Q: What does HSE06 on r2SCAN geometries give for an O atom (bonded to 1 Ga and 2 Zn at 1.79 to 1.95 Å) in amorphous Ga-Zn-O with Ga:Zn = 1:5 (sample 7, generated by quenching, no defect introduced) (remark: such values missed their lab check; a learned potential made the glass; the sign means little, as η is near 1)?
A: The C_Q (e²qQ/h) of ¹⁷O is -3.94 MHz.

Q: What does HSE06 on r2SCAN geometries give for an O atom (bonded to 1 In and 2 Ga; 2.62 Å from the defect) at interstitial H (charge -1; as H on metal; nearest metals Ga at 1.6 Å, Ga at 2.9 Å, In at 3.4 Å, In at 3.4 Å and Ga at 3.5 Å) in amorphous In-Ga-O with In:Ga = 1:5 (remark: such values missed their lab check; a learned potential made the glass; usually not the lowest form at this charge)?
A: The C_Q (e²qQ/h) of ¹⁷O is 6.41 MHz.

Q: What does HISS give for a platinum-for-titanium substitution in rutile (TiO<sub>2</sub>) (net magnetization 2 μB (q = +2), 1 μB (q = +1)) (remark: the spin is unsure; depends on the cell's size; such values missed their lab check)?
A: The emission bandwidth at 0 K for electron capture by a center of charge +2 is 0.53 eV.

Task: estimate the DFT (r2SCAN) result for polar orthorhombic (Pca21) Hf0.5Zr0.5O2 with La on 12.5% of the cation sites and F on 6.25% of the anion sites (stress-free, one quasi-random Hf14Zr14La4O60F4 cell, single domain, axis 1 the long one and 3 along the polarization as counted from fluorite) (remark: not checked against measurements).
Answer: e<sub>33</sub> -1.31 C/m², e<sub>31</sub> -1.96 C/m², e<sub>32</sub> -1.23 C/m², e<sub>15</sub> -0.28 C/m² and e<sub>24</sub> 0.61 C/m²

Task: estimate the PBEsol on r2SCAN geometries result for vacancy-mediated migration of lithium in NbB<sub>2</sub> (space group P6/mmm) (on the Nb sublattice, in a pair with one Nb vacancy) (remark: not checked against measurements; activation energies built on it missed their lab check).
Answer: migration energy in the (001) plane 6.16 eV, upper limit on the migration energy for diffusion in all three dimensions 8.88 eV and energy of the highest solute–vacancy exchange transition state above the lowest-energy solute–vacancy pair 2.02 eV

Q: What does ωB97M-V/SMD//B3LYP-D4 give for the aqueous oxidation of the Si-Ge bond of SiH(OH)2-GeH3 (a cluster model of SiGe) by H2O2 with F⁻ (3 further explicit waters, etchant at 1 mol/L, its parts already together, multistep oxidation) (remark: this method missed its lab check; the change with temperature is unreliable; ωB97M-V's barriers for Ge and SiGe are far above those from measured etch rates)?
A: The largest free energy barrier at 80 °C measured from the reactants or any preceding minimum is 52.6 kJ mol⁻¹ and the log10 of the pseudo-first-order Eyring rate constant per bond in s⁻¹ at 80 °C and 1 mol/L preassociated etchant is 5.1.

Q: What does DFT (r2SCAN) give for Hf<sub>0.5</sub>Zr<sub>0.5</sub>O<sub>2</sub>:Ti (Pca2₁, Ti on 12.5% of cation sites) ((111) thin film, in-plane biaxial strain 0%, one Hf<sub>14</sub>Zr<sub>14</sub>Ti<sub>4</sub>O<sub>64</sub> quasirandom supercell, homogeneous ferroelectric switching along the polar/spacer layer-exchange path) (remark: the same calculation in r2SCAN+rVV10 missed its lab check; another path to the same state is lower; real films switch at far lower fields)?
A: The intrinsic coercive field from the maximum slope of the switching path, forward is 5.9 MV/cm and the intrinsic coercive field for backward switching, from the steepest slope of the energy path is 7.5 MV/cm.

Task: estimate the RPBE on r2SCAN geometries result for V on Nb's site in NbAl3 (space group I4/mmm) (remark: not checked against measurements).
Answer: dissolution energy of V with elemental bulk V and Nb as reference states 0.64 eV

Q: What does DFT (r2SCAN) give for SiC (space group P6<sub>3</sub>mc) (wurtzite phase, under uniaxial tensile stress in the [2-1-10] direction) (remark: this method missed its lab check)?
A: The ideal tensile strength (first maximum of the true stress) is 62.3 GPa and the ideal strength normalized by Young's modulus is 0.122.

Task: estimate the TASK result for S on N's site with added H near the interface of SiO2 on the polar faces of GaN (distance from interface 1 3.9 Å, within GaN, (0001) Ga-face in contact with SiO<sub>2</sub>) (remark: one site in one model; the same calculation in HSE06 missed its lab check).
Answer: +2/0 CTL relative to the GaN VBM 2.18 eV

Q: What does PBE0-D3(BJ)//ωB97X-D3(BJ) give for gaseous Hf(O)H2 (name: dihydridooxohafnium)?
A: The adiabatic electron affinity E<sub>ea</sub> is 1.46 eV.

Task: estimate the harmonic transition-state theory on r2SCAN+rVV10//rev-vdW-DF2 result for Si<sub>2</sub>Cl<sub>6</sub>* ⟶ SiCl<sub>2</sub>SiCl<sub>3</sub>* + Cl* on the Si-terminated ZrSi<sub>2</sub>(021) surface (c < a < b) (remark: the same calculation in rev-vdW-DF2 missed its lab check on barriers; DFT didn't follow the whole path).
Answer: log10(k<sub>rev</sub>/s⁻¹) at 300 °C, per site at unit coverages -5.1 and log10 of the reactive uptake coefficient per gas-surface collision at T = 300 °C -2.9

Task: estimate the RPBE on rescaled rev-vdW-DF2 geometries result for substitutional Ni on the Si site 4.6 Å below the Si/Ti-terminated C54-TiSi<sub>2</sub>(131) surface (a < b < c setting) (remark: the same calculation in rev-vdW-DF2 missed its lab check on pure metals).
Answer: substitution energy relative to bulk Si and ferromagnetic bulk Ni 1.06 eV

Q: What does r2SCAN+rVV10//rev-vdW-DF2 give for CH<sub>3</sub>CH<sub>2</sub>I* → CH<sub>2</sub>CH<sub>2</sub>I* + H* on Mo(110) already carrying 1.8 × 10¹⁴ CH<sub>2</sub>CHCHCH<sub>2</sub>/cm² (surface cell area 1.12 nm²) (remark: the same calculation in rev-vdW-DF2 missed its lab check on clean surfaces' barriers; the layer has a lower arrangement that the search missed; any barrier to entering the layer is left out; the saddle is mainly another motion than the bond's breaking; further bonds break past the saddle)?
A: The apparent activation energy relative to the gas-phase reactant is -1.30 eV.

Task: estimate the DFT (r2SCAN) result for substitutional nitrogen (N_O) near the interface in an amorphous HfO<sub>2</sub>-on-InGa<sub>3</sub>Zn<sub>2</sub>O<sub>8</sub> stack, both layers amorphous (1.9 Å deep in the a-HfO<sub>2</sub> layer measured from interface 1, bonded to 3 Hf and 1 Zn) (remark: one site in one model; shallow levels aren't counted; includes a wider rearrangement of the stack; a more oxidized form may be more stable).
Answer: stable charge state at the a-InGa<sub>3</sub>Zn<sub>2</sub>O<sub>8</sub> VBM 5 e and charge state of lowest formation energy at the conduction band minimum of amorphous InGa<sub>3</sub>Zn<sub>2</sub>O<sub>8</sub> 4 e

Task: estimate the PBEsol on HSE06 geometries result for Hg on Zr's site in monoclinic ZrO2 (space group P21/c) (charge -1, spin 1/2, about C1 symmetry, nucleus: O with 3 Zr at 2.15 to 2.24 Å and 1 Hg at 2.32 Å, 2.66 Å from the atom with the most spin) (remark: this charge is never the stable one).
Answer: isotropic ¹⁷O HFCC -16.5 MHz, electron–nuclear dipolar coupling constant T for ¹⁷O (A∥ = A<sub>iso</sub> + 2T) -15.9 MHz, electric quadrupole interaction constant eQV_zz/h of O-17 -2.60 MHz and integrated spin magnetization in the atom's Voronoi volume 0.102 electrons

Task: estimate the PW6B95-D3(BJ)//ωB97X-D3(BJ) result for the reactant complex of the gas-phase abstraction Rh(EtCp)(CO)2 + OH → Rh(cyclo[C(CHCH3)CHCHCHCH])(CO)2 + H2O (multiplicity: doublet) (remark: not checked against measurements).
Answer: relative enthalpy at 298 K (vs. separated reactants) -73.9 kJ mol⁻¹

Q: What does harmonic transition-state theory on RPBE//rev-vdW-DF2 give for the reaction AlH(hfac)* → Al(hfac)* + H* on Cu(111) (hfac: hexafluoroacetylacetonate)?
A: The log10 k<sub>fwd</sub> (s⁻¹) at 200 °C is 13.0, the log10 k<sub>fwd</sub> (s⁻¹) at 300 °C is 13.1, the log10 k<sub>fwd</sub> (s⁻¹) at 400 °C is 13.1 and the log10(k<sub>rev</sub>/s⁻¹) at 300 °C, per site at unit coverages is 10.6.

Task: estimate the HSE06 (partly with r2SCAN force constants) + T-matrix result for an interstitial copper atom in monoclinic Ga<sub>2</sub>O<sub>3</sub> (defect charge of +1) (remark: not checked against measurements; the defect's scattering is probably a little low; a charged defect's resonance can depend on the cell's size).
Answer: first (lowest) phonon-scattering resonance frequency, from phase shifts, whether sharp or broad 1.9 THz

Q: What does r2SCAN+rVV10 give for a loss peak (mostly the O-H stretch of OH bonded to Ru and Si) in the infrared difference spectrum (after less before, reacting groups only, field normal to the surface, 20 cm-1 line width) of the step O-Ru(C5H5)* + H2O → O-Ru(OH)* + CpH (earlier: RuCp2 binds at O-H and loses Cp as CpH) on hydroxylated (101) face of α-cristobalite SiO<sub>2</sub> with 4.9 OH nm⁻² present as single silanols (cell area 1.6 nm²) (remark: not checked against measurements; the product may have lower forms)?
A: The decrease in IR intensity per cell (single-line equivalent, matched by peak height) is 6.2 km/mol.

Q: What does DFT (r2SCAN) give for the 11 O atoms (those within 4 Å of the defect) at interstitial H (charge -1; as H on metal; nearest metals Ga at 1.5 Å, Ga at 2.5 Å, Ga at 2.8 Å, Ga at 2.9 Å and Ga at 2.9 Å) in amorphous Ga-Zn-O with Ga:Zn = 5:1 (remark: not checked against measurements; a learned potential made the glass; usually not the lowest form at this charge; includes a lasting rearrangement of the glass; without the cell's charged background, about 0.2 eV higher per unit of positive charge)?
A: The mean O 1s binding energy shift in the initial-state approximation, relative to the same atoms without the defect is -0.12 eV.

Task: estimate the HISS result for O vacancy in the vicinity of the a-SiO<sub>2</sub>/a-Al<sub>2</sub>O<sub>3</sub> interface (0.9 Å into the amorphous SiO2 from interface 1, total charge 0, reaction: Si-Si + H2O → Si-OH + H-Si) (remark: one path at one site in one model; an end point may not be fully relaxed; the path dips below its end; the products have a lower arrangement; not checked against measurements).
Answer: E<sub>FS</sub> − E(site⁰) − E(H<sub>2</sub>O, gas) 0.51 eV

Q: What does binary-encounter-Bethe (BEB) theory on G0W0 levels//ωB97X-D3(BJ) give for gaseous SiH3 (name: silyl radical) (remark: not checked against measurements)?
A: The electron collisional ionisation rate coefficient in a Maxwellian plasma with kT_e = 2 eV is 2.3e-16 m³/s, the electron collisional ionisation rate coefficient in a Maxwellian plasma with kT_e = 3 eV is 1.6e-15 m³/s, the electron collisional ionisation rate coefficient in a Maxwellian plasma with kT_e = 5 eV is 9.2e-15 m³/s and the electron collisional ionisation rate coefficient in a Maxwellian plasma with kT_e = 10 eV is 4.2e-14 m³/s.

Q: What does r2SCAN+rVV10 give for a short-circuited Ni(111)/HfO<sub>2</sub>(111)/Ni(111) capacitor with the film in the ferroelectric Pca2_1 phase (sharp-interface monodomain model, 6 cation planes, fcc Ni strained to the film's in-plane cell, cubic fluorite reference for P) (remark: the same calculation in HSE06 missed its lab check)?
A: The Φ<sub>n</sub> (P pointing away from the interface) is 1.89 eV, the E<sub>C</sub> − E<sub>F</sub> at the interface that the polarisation points towards is 1.97 eV, the φ<sub>Bp</sub> at the interface where P points from the electrode into the film is 3.05 eV and the hole Schottky barrier height with polarization pointing toward the interface is 2.97 eV.